Computed values

Task: estimate the r2SCAN result for rhombohedral (H3O)CoBr3 (No. 161).
Answer: calculated bandgap energy 1.60 eV

Q: What does HSE06 give for trigonal TlAsTeO6 (No. 149)?
A: The calculated bandgap energy is 3.23 eV.